First-principles data

monoclinic ordered Ba<sub>0.5</sub>Sr<sub>0.5</sub>In<sub>2</sub>O<sub>4</sub> (Pm, No. 6) was studied in HSE06, where its formation energy equals -1.96 eV per atom.
tetragonal Sr<sub>2</sub>TeH<sub>2</sub> (I4/mmm, No. 139) was studied in RPA@r2SCAN, where its formation energy equals -1.20 eV per atom.
LiTaOsGe (F-43m) was studied in PET-OMat-S (machine-learned potential), where its formation energy equals -0.35 eV per atom.
LiPdAu6 (I4/mmm) was studied in LAK (remark: doubtful: it includes the strain energy of another functional's geometry), where its formation energy equals -0.15 eV per atom.
orthorhombic VCu<sub>2</sub>CsS<sub>4</sub> (Ama2, No. 40) was studied in optPBE-vdW, where its formation energy equals -0.99 eV per atom.
Within PET-OMat-S (machine-learned potential), orthorhombic PtCu<sub>2</sub>Ru<sub>3</sub>Zr<sub>3</sub>Sc<sub>3</sub> (Imm2, No. 44) is found to have a formation energy of -0.56 eV per atom.
Au2SnSb (R3m) was studied in LDA (remark: doubtful: it includes the strain energy of another functional's geometry), where its formation energy equals -0.06 eV per atom.
tetragonal Sc<sub>2</sub>MgCSb (P4/mmm, No. 123) was studied in PBEsol, where its formation energy equals -0.66 eV per atom.
Within r2SCAN, Ni2CuAl3 (P-3m1) is found to have a formation energy of -0.55 eV per atom.
Within HSE06, FrCsBr2Cl2 (P-1) is found to have a formation energy of -1.43 eV per atom.
tetragonal indium vanadate (I4<sub>1</sub>/a, No. 88) was studied in RPA@r2SCAN, where its formation energy equals -2.11 eV per atom.
rhombohedral RhPbCl<sub>6</sub> (R-3m, No. 166) was studied in MS0, where its formation energy equals -0.76 eV per atom.
monoclinic AuPt<sub>4</sub> (C2/m, No. 12) was studied in r2SCAN+SOC, where its formation energy equals 0.02 eV per atom.
Within PBEsol, monoclinic HfCaK<sub>2</sub>S<sub>4</sub> (P2/m, No. 10) is found to have a formation energy of -1.69 eV per atom.
Within MACE-MPA-0 (machine-learned potential), trigonal InHfTaC (P-3m1, No. 164) is found to have a formation energy of -0.58 eV per atom.
Within r2SCAN+D3(BJ)-ATM+SOC, Rb2TlKH4 (Cmmm) is found to have a formation energy of -0.09 eV per atom.
Within r2SCAN, tetragonal ZnSc<sub>6</sub>GeN<sub>8</sub> (P-42m, No. 111) is found to have a formation energy of -1.40 eV per atom.
orthorhombic ZnMgBaSe<sub>3</sub> (Cmcm, No. 63) was studied in PET-OMat-S (machine-learned potential), where its formation energy equals -1.30 eV per atom.
Within rev-vdW-DF2, tetragonal RhSrGe<sub>3</sub> (I4mm, No. 107) (remark: doubtful: it includes the strain energy of another functional's geometry) is found to have a formation energy of -0.50 eV per atom.
Within mBEEF, orthorhombic ordered Sc<sub>0.25</sub>Ga<sub>0.5</sub>Al<sub>0.25</sub>N (Cmmm, No. 65) is found to have a formation energy of -0.89 eV per atom.
Within LDA, monoclinic ordered Ba<sub>2</sub>Si<sub>0.75</sub>Ge<sub>0.25</sub>O<sub>4</sub> (Pm, No. 6) (remark: doubtful: it includes the strain energy of another functional's geometry) is found to have a formation energy of -3.23 eV per atom.
ZnSnAsSb (R3m) was studied in SevenNet-l3i5 (machine-learned potential), where its formation energy equals -0.11 eV per atom.
Within vdW-DF-cx, InAsS4 (I-4) (remark: doubtful: it includes the strain energy of another functional's geometry) is found to have a formation energy of -0.24 eV per atom.
tetragonal Y<sub>2</sub>Sb (P4/nmm, No. 129) was studied in vdW-DF-cx (remark: doubtful: it includes the strain energy of another functional's geometry), where its formation energy equals -0.90 eV per atom.